Calculated properties

ordered ZnSe0.5S0.5 (P-4m2) was studied in hybrid DFT (HSE06) (remark: doubtful: it includes the strain energy of another functional's geometry), where its enthalpy of mixing ΔH_mix from the F-43m end members ZnSe and ZnS equals 9.047 meV per atom.